Simulation summary

Compound & Case & Functional & Remark & Solute binding energy at the most stable site relative to a substitutional site in bulk NiAl, negative if bound [eV] \\
\hline
substitutional Mn on the Ni sublattice at the NiAl(110)/N-terminated wurtzite AlN(000$\bar{1}$) coincidence interface & one impurity atom per 0.93 nm², near-coincidence match of 8:11 surface cells, in-plane rotation 12.4°, misfit accommodated by straining AlN 3.7% and -2.7% & r²SCAN & not checked against measurements; an idealized interface, with no sites tried inside the AlN & -1.21 \\